## Ti6CSb2(101) slab (space group Fm-3m, No. 225), 9.6 Å film
HISS results
theoretical energy gap: 0.00 eV

## K3WO3F3 (space group R3, No. 146), barium-on-potassium substitution (Ba_{K}) (site 2 of 3), 1 in 12
DFT (LDA) results
remark: doubtful: it includes the strain energy of another functional's geometry
substitution energy: -0.37 eV